First-principles data

The (100) facet of YPd5Al2 (I4/mmm) (10.2 Å thick layer) was studied in BEEF-vdW (remark: doubtful: it includes the strain energy of another functional's geometry), where its γ_surf equals 1.49 J/m2.
Within SevenNet-l3i5+D3(BJ) (machine-learned potential), the (010) surface of GaAl3P2Sb2 (Cm) (10.3 Å film) is found to have a γ_surf of 0.82 J/m2.
Within GAM, the (001) facet of YP5 (P2_1/m) (5.2 Å thick layer) is found to have a γ_surf of 0.75 J/m2.
Within r2SCAN+rVV10, the (010) surface of BaCaO2 (Pnma) (9.2 Å film) is found to have a γ_surf of 1.17 J/m2.
Within hybrid DFT (HSE06), the (100) facet of Rh2Pt (I4/mmm) (9.5 Å thick layer) (remark: doubtful: it includes the strain energy of another functional's geometry) is found to have a γ_surf of 2.44 J/m2.
The (010) surface of BiIn3S6 (P21/m) (3.9 Å film) was studied in HISS+SOC (remark: doubtful: it includes the strain energy of another functional's geometry), where its γ_surf equals 0.23 J/m2.
The (010) facet of Cs2Tl3Cl5 (C2/m) (6.8 Å thick layer) was studied in hybrid DFT (HSE06), where its γ_surf equals 0.15 J/m2.
The (10-10) surface of CsMgI3 (P63/mmc) (14.1 Å film) was studied in DFT (r2SCAN), where its γ_surf equals 0.08 J/m2.
The (11-20) facet of ordered Mg0.25Cd0.75S0.25Te0.75 (P3m1) (8.9 Å thick layer) was studied in mBEEF (remark: doubtful: it includes the strain energy of another functional's geometry), where its γ_surf equals 0.17 J/m2.
The (10-10) facet of ScAgSe2 (P-3m1) (16.7 Å thick layer) was studied in DFT (r2SCAN), where its γ_surf equals 0.59 J/m2.
Within DFT (LDA), the (010) facet of WAlO4 (Cmmm) (13.3 Å thick layer) (remark: doubtful: it includes the strain energy of another functional's geometry) is found to have a γ_surf of 1.23 J/m2.
The (100) facet of GdRu4Sn6 (I-42m) (10.2 Å thick layer) was studied in hybrid DFT (HSE06) (remark: doubtful: it includes the strain energy of another functional's geometry), where its γ_surf equals 1.68 J/m2.